Calculated properties

## Ba2CePaS6 (No. 14)
r²SCAN+rVV10 results
magnetic moment per atom: 0.1 μB per atom

## Na3Ni3AsO8 (P-1)
r²SCAN+U results
magnetic moment per atom: 0.3 μB per atom

## SrCaRu2O8 (P-3m1)
r2SCAN meta-GGA results
magnetic moment per atom: 0.0 μB per atom

## NaInNpS4 (No. 74)
r²SCAN+rVV10 results
magnetic moment per atom: 0.0 μB per atom

## La6CoIn2C (No. 148)
r2SCAN meta-GGA results
magnetic moment per atom: 0.0 μB per atom

## Gd2TiO5 (Pnma)
r2SCAN meta-GGA results
magnetic moment per atom: 0.0 μB per atom

## Ba2FeZrO6 (No. 225)
r²SCAN+U results
magnetic moment per atom: 0.0 μB per atom

## Mn2FeAlC (P4/mmm)
r2SCAN meta-GGA results
magnetic moment per atom: 0.0 μB per atom